Calculated properties

## T′-praseodymium cuprate
r2SCAN+U results
shear modulus: 67 GPa
Young's modulus: 174 GPa

## (101)-oriented In4SbTe3 surface (space group I4/mmm, no. 139)
r2SCAN+rVV10 results
surface energy: 0.50 J/m2

## lanthanum scandium oxide (space group Pnma, no. 62)
a learned potential, quasi-harmonic to first order, on a structure that the potential relaxed and DFT didn't results
mean linear thermal expansion at 300 K by a learned potential: 6.6 10⁻⁶/K
mean linear thermal expansion from 300 to 1000 K by a learned potential: 7.8 10⁻⁶/K
mean Grüneisen parameter at 300 K by a learned potential: 1.34
thermal pressure coefficient at 300 K by a learned potential: 3.35 MPa/K
thermal expansion along a at 300 K by a learned potential: 3.5 10⁻⁶/K
thermal expansion along b at 300 K by a learned potential: 8.4 10⁻⁶/K

## (010)-oriented lutetium sesquitelluride surface (space group Fddd, no. 70)
r²SCAN results
surface energy: 0.40 J/m2